DFT results

compound	space group	system	functional	remark	result
elemental tantalum	Im-3m	P at an interstitial site, PH$_3$ and H$_2$ partial pressures of 1 bar each, compound formation neglected	RPBE on rescaled r2SCAN geometries	not checked against measurements	log10 of the solubility in P atoms per host atom (100 °C) -4.5; log10 of the solubility in P atoms per host atom (400 °C) -2.1
cobalt metal	P6$_3$/mmc	bound vacancy–phosphorus pair, FM order, vacancy fraction at its equilibrium value, P_P2 = 1 bar, formation of compound phases not considered	PBEsol on rescaled RPBE geometries	not checked against measurements; beyond the dilute limit, so only a formal value	log10 of the solubility in P atoms per host atom (100 °C) 25.7; log10 of the solubility in P atoms per host atom (400 °C) 12.5; log10 of the solubility in P atoms per host atom (800 °C) 6.5
titanium trialuminide	I4/mmm	P at an interstitial site, PH$_3$ and H$_2$ partial pressures of 1 bar each, compound formation neglected	DFT-r2SCAN	not checked against measurements	log10 of the solubility in P atoms per host atom (100 °C) -18.0; log10 of the solubility in P atoms per host atom (400 °C) -9.8; log10 of the solubility in P atoms per host atom (800 °C) -5.8
palladium	Fm-3m	P at an interstitial site, PH$_3$ and H$_2$ partial pressures of 1 bar each, compound formation neglected	r2SCAN+rVV10 on rescaled r2SCAN geometries	not checked against measurements; run without spin, though r2SCAN would give the crystal moments; beyond the dilute limit, so only a formal value	log10 of the solubility in P atoms per host atom (100 °C) 19.5; log10 of the solubility in P atoms per host atom (400 °C) 11.0; log10 of the solubility in P atoms per host atom (800 °C) 7.2